DFT results

| formula | system | method | remark | Ru dopant magnetic moment [μB] |
|---|---|---|---|---|
| Ru at the Σ5 (001) twist grain boundary in fcc Cu | substituting for Cu, 1.56 solute atoms per nm² | GGA-PBEsol | the functionals differ on the solute's moment | 0.00 |